[PBEsol ΔSCF on r2SCAN+rVV10 geometries] hydroxylated (001) surface of monoclinic HfO2 with 7.6 bridging OH groups per nm², O atom (in C9H21O3Ti; bonded to C and Ti, and to Hf of the surface) of the adsorbed product of the step O-H* + Ti(OiPr)4 → O-Ti(OiPr)3* + iPrOH, coverage 0.95 per nm² (remark: its lab check passed, but had no case like this; the product may have lower forms): binding energy Eb of the oxygen 1s level with respect to the vacuum level of the surface without adsorbates (calibrated to one measured line) = 536.40 eV, binding energy offset of the oxygen 1s photoemission peak from the substrate's own peak = 1.00 eV